DFT results

With r²SCAN, we obtain for MoRhPdPt (P4mm) a colour CIELAB (L*) of 86, a colour CIELAB (a*) of 1, a colour CIELAB (b*) of 0.00 and a colour CIELAB (C*) of 1. Calculations on LaMg9Al2 (I4_1/amd) with r²SCAN yield a colour CIELAB (L*) of 89, a colour CIELAB (a*) of -1, a colour CIELAB (b*) of 1 and a colour CIELAB (C*) of 2. Calculations on BiIn4SnS8 (R3m) with r²SCAN+rVV10 yield a colour CIELAB (L*) of 58, a colour CIELAB (a*) of 6, a colour CIELAB (b*) of -5 and a colour CIELAB (C*) of 8. Calculations on Ho2BiO2 (I4/mmm) with r²SCAN yield a colour CIELAB (L*) of 72, a colour CIELAB (a*) of 18, a colour CIELAB (b*) of 47 and a colour CIELAB (C*) of 51. With r²SCAN, we obtain for CaYAgGe (F-43m) a colour CIELAB (L*) of 73, a colour CIELAB (a*) of 3, a colour CIELAB (b*) of -10 and a colour CIELAB (C*) of 11. Calculations on Ti2Zn3In3 (Pmmm) with r²SCAN yield a colour CIELAB (L*) of 76, a colour CIELAB (a*) of 1, a colour CIELAB (b*) of 9 and a colour CIELAB (C*) of 9. With r²SCAN, we obtain for Ta (P6_3/mmc) a colour CIELAB (L*) of 82, a colour CIELAB (a*) of 0.00, a colour CIELAB (b*) of -1 and a colour CIELAB (C*) of 2. With r²SCAN, we obtain for Au6In5 (Cmmm) a colour CIELAB (L*) of 91, a colour CIELAB (a*) of 2, a colour CIELAB (b*) of 2 and a colour CIELAB (C*) of 2.